Simulation summary

Compound & Symmetry & Case & Functional & Result \\
\hline
IrCoGa2 & P4/mmm & - & LDA & density of states within about 0.2 eV of the Fermi energy 0.487 states/eV per atom; mean magnitude of the group velocity on the Fermi surface 3.363 10⁵ m/s; largest local magnetic moment (spin contribution) 0.000 μB \\
YScPd2 & P4/mmm, tetragonal & - & LDA & density of states within about 0.2 eV of the Fermi energy 0.687 states/eV per atom; mean magnitude of the group velocity on the Fermi surface 5.474 10⁵ m/s \\
Pt8Ga & I4/mmm, tetragonal & (110) surface plane, thickness t = 11.7 Å & HISS & density of states within about 0.2 eV of the Fermi energy 0.655 states/eV per atom \\
Cr2B & Fddd & (010) surface, 3.6 Å film & LDA & density of states within about 0.2 eV of the Fermi energy 1.004 states/eV per atom \\
Mg2Pd4Sn3 & C2/m & (001) surface, 9.1 Å film & HSE06 & density of states within about 0.2 eV of the Fermi energy 0.573 states/eV per atom \\
YIrZn & Cmcm, orthorhombic & - & r²SCAN & density of states within about 0.2 eV of the Fermi energy 0.462 states/eV per atom \\
YSc2Te4 & C2/m, monoclinic & (001) surface plane, thickness t = 6.4 Å & LDA & density of states within about 0.2 eV of the Fermi energy 0.606 states/eV per atom \\
TaNi2P2 & - & thin (11-20)-oriented layer, thickness ≈ 15 Å, indices referred to the ordered cell & HSE06 & density of states within about 0.2 eV of the Fermi energy 0.351 states/eV per atom \\
Cr3Mn4 & I4/mmm, tetragonal & (001) surface plane, thickness t = 9.7 Å & r²SCAN+rVV10 & density of states within about 0.2 eV of the Fermi energy 1.027 states/eV per atom \\
TiCoGeSi & Pmn21 & (100) surface, 5.7 Å film & WC & density of states within about 0.2 eV of the Fermi energy 0.792 states/eV per atom \\
SrAg2InGa & Imm2, orthorhombic & (010) surface plane, thickness t = 6.7 Å & rMS-RPBEl & density of states within about 0.2 eV of the Fermi energy 0.467 states/eV per atom \\
Pd4NiIn5 & P4/mmm & - & GGA-PBEsol & density of states within about 0.2 eV of the Fermi energy 0.356 states/eV per atom \\
W2Al & P-3m1, trigonal & - & GGA-PBEsol & density of states within about 0.2 eV of the Fermi energy 0.503 states/eV per atom; mean magnitude of the group velocity on the Fermi surface 5.890 10⁵ m/s; modulus of rigidity (Hill average) 99.65 GPa; polycrystalline Young's modulus (Hill) 263.1 GPa; elastic tensor component C11 415.8 GPa; elastic tensor component C12 199.1 GPa \\
Ga3NAsSb & Imm2, orthorhombic & - & GGA-PBEsol & density of states within about 0.2 eV of the Fermi energy 0.191 states/eV per atom \\
HfNb2P & Cmcm, orthorhombic & - & GGA-PBEsol & density of states within about 0.2 eV of the Fermi energy 0.455 states/eV per atom; modulus of rigidity (Hill average) 97.54 GPa; polycrystalline Young's modulus (Hill) 248.8 GPa; polycrystalline Poisson's ratio ν (Hill average) 0.275; longitudinal sound speed in the polycrystalline material 5.710 km s⁻¹; speed of sound (shear waves, polycrystal) 3.179 km s⁻¹ \\
Ti4GaC2As & P-6m2 & - & GAM & density of states within about 0.2 eV of the Fermi energy 0.563 states/eV per atom \\